Computed values

With r²SCAN, we obtain for BiLi2LuTe4 (P2/m) an εs of 50.6. With HSE, we obtain for H6IrK2Na (Fm-3m) a computed minimum direct band gap of 3.886 eV. With PET-OMAD-S (machine-learned potential), we obtain for MgRh5 (R32) (remark: without LO-TO splitting) a maximum zone-center phonon frequency (no LO-TO splitting) of 323 cm^-1. With GGA-PBEsol, we obtain for CoNiRuW (Pmmm) a DOS within ~0.2 eV of EF of 0.676 states/eV per atom, a mean Fermi speed of 2.880 10⁵ m/s, an electron spin polarization in an energy window around EF of -26.94 % and a maximum site-projected spin moment of 0.560 μ_B.